Simulation summary

## Li2RaSiS4 (space group I-42m), neutral S-on-Si antisite, 32-atom cell, from the pure elements
PET-MAD-S 1.6 (machine-learned potential) results
formation energy: 4.94 eV

## trigonal Zr10Ga6C (space group No. 162), neutral interstitial boron atom (B_i), 34-atom supercell, elemental reference states
DFT-HSE06 results
remark: doubtful: it includes the strain energy of another functional's geometry
formation energy: -1.13 eV

## tetragonal Hg2SnGeAs4 (space group No. 82), neutral germanium vacancy defect (v_Ge), 32-atom supercell, elemental reference states
DFT-r2SCAN results
formation energy: 1.84 eV

## rhombohedral CaRuPd2Ga4 (space group No. 166), neutral antisite gallium on the palladium sublattice (Ga_Pd), 32-atom supercell, elemental reference states
SevenNet-0 (machine-learned potential) results
formation energy: 0.98 eV

## TiSn4S10 (space group P-3m1), neutral Ti interstitial, 45-atom cell, from the pure elements
HSE06+D3(BJ) results
remark: doubtful: it includes the strain energy of another functional's geometry
formation energy: -1.07 eV

## hexagonal Mn6Ge2P (space group No. 189), neutral germanium vacancy defect (v_Ge), 27-atom supercell, elemental reference states
MACE-MPA-0 (machine-learned potential) results
formation energy: 2.50 eV

## monoclinic In2Al2N3P (space group No. 6), neutral nitrogen vacancy defect (v_N) (site 1 of 3), 32-atom supercell, elemental reference states
DFT-PBEsol results
formation energy: 0.97 eV

## monoclinic Hf5AlSn2 (space group No. 15), neutral tin vacancy defect (v_Sn), 32-atom supercell, elemental reference states
WC results
remark: doubtful: it includes the strain energy of another functional's geometry
formation energy: 3.70 eV